According to HSE, GaCdSbTe (R3m) has an electron band mass of 0.04 m_0.
At the mBEEF level, KCsLi2S2 (P4mm) shows an electron band mass of 0.47 m_0.
According to LDA, ordered Ga0.5Al0.5Sb (Pmm2) has an electron band mass of 0.03 m_0.
At the LMBJ level, ZnCdMgS3 (R3m) shows an electron band mass of 0.30 m_0.
At the r²SCAN level, Mg2NaCsAs2 (P4mm) shows an electron band mass of 0.18 m_0.
At the HSE06+D3(BJ) level, GeSbSe3 (R-3) shows an electron band mass of 0.11 m_0.
According to GAM, Bi3SbS4Te2 (Cm) has an electron band mass of 0.24 m_0.
At the BEEF-vdW level, Zr2SrCa2O7 (I4/mmm) shows an electron band mass of 0.57 m_0.
According to LDA, GaInZnSe3Te (P1) has an electron band mass of 0.11 m_0.
At the GGA-PBEsol level, BiInAg2Cl6 (R3) shows an electron band mass of 1.90 m_0.
At the HSE06+D3(BJ) level, Sn2TeS6 (P-31m) shows an electron band mass of 0.50 m_0.
At the mTASK level, SbVO4 (I41/amd) shows an electron band mass of 0.85 m_0.
At the r2SCAN+D3(BJ) level, CaS2 (Cmcm) shows an electron band mass of 0.38 m_0.
At the WC level, ordered PbS0.25Se0.75 (Pmmm) (remark: doubtful: the gap is so narrow that the bands may be inverted) shows an electron band mass of 0.12 m_0.
At the optB88-vdW level, SnHgS2 (C2) shows an electron band mass of 0.21 m_0.
According to r2SCAN+SOC, GaIn5P5As (P3m1) has an electron band mass of 0.08 m_0.
At the LDA level, KNaZn2As2 (P-3m1) shows an electron band mass of 0.06 m_0.
According to mBJ, CsSbTe2 (R-3m) has an electron band mass of 0.20 m_0.
At the rMGGAC level, NbTl2CsSe4 (I-42m) (remark: doubtful) shows an electron band mass of 1.16 m_0.
At the MS0 level, GaInCu2O4 (P2/m) shows an electron band mass of 0.49 m_0.
According to r2SCAN+D3(BJ)-ATM+SOC, GaSrBS4 (P4/nbm) (remark: doubtful) has an electron band mass of 0.48 m_0.
According to r2SCAN+rVV10, vacancy-ordered double perovskite ZrCs2Br6 (remark: doubtful) has an electron band mass of 1.59 m_0.
At the mBJ level, InScY2N4 (Pmmm) shows an electron band mass of 0.34 m_0.
According to TASK, PbSrLi2Sb2 (P-3m1) (remark: doubtful) has an electron band mass of 0.22 m_0.
According to r²SCAN, Cs3RbNa2As2 (P3m1) has an electron band mass of 0.17 m_0.
According to r²SCAN, HfCaK2S4 (P2/m) has an electron band mass of 0.59 m_0.
At the LDA level, Ga3B2P5 (Imm2) shows an electron band mass of 0.34 m_0.
According to GGA-PBEsol, Cu2Al2S2TeSe (P1) has an electron band mass of 0.18 m_0.
At the HLE16 level, K2SrSnS4 (I-42m) shows an electron band mass of 1.16 m_0.
According to BEEF-vdW, SnCsH (Ama2) has an electron band mass of 0.19 m_0.
According to PBEsol+D3, InAl2As2Sb (P3m1) has an electron band mass of 0.06 m_0.
At the GGA-PBEsol level, GaIn2Ag3S6 (C2/m) (remark: doubtful: it relaxed to a cell whose proportions differ from the given one's by over 8%) shows an electron band mass of 0.17 m_0.